Calculated properties

* water-solvated [NbOCl2(OH)(H2O)2] complex, octahedral structure, 2S + 1 = 1: B3LYP-D4/C-PCM with 12 explicit outer waters d_avg(Nb–Cl) 2.471 angstrom, average Nb–O(oxo) bond length 1.736 angstrom, average Nb–OH bond length 1.877 angstrom, average Nb–OH₂ bond length 2.254 angstrom, number of hydrogen bonds accepted from the solute by outer-shell water molecules 5, number of hydrogen bonds accepted from outer-sphere water molecules 4